{"compound": "Si-I", "system": "N_i-Sb_Si pair, charge +1, spin 1/2, about Cs symmetry, nucleus: Si with 3 Si at 2.34 to 2.36 Å and 1 Sb at 2.66 Å, 5.89 Å from the atom with the most spin", "method": "hybrid DFT (HSE06)", "remark": "sensitive to the k-mesh; the isotropic part lacks core polarization", "isotropic part of the ²⁹Si hyperfine tensor [MHz]": -77.1, "anisotropic HF interaction constant b for ²⁹Si (defined by A∥ = a + 2b) [MHz]": -12.8}